compound  system  theory  remark  ion-clamped dielectric constant perpendicular to c  ε∞,∥
wurtzite GaN with Mg on 8.33% of the cation sites and Si on 8.33% of the cation sites  (0001) film at +2% biaxial strain, one quasi-random Ga40Mg4Si4N48 cell  r²SCAN+rVV10  this method missed its lab check  5.37  5.40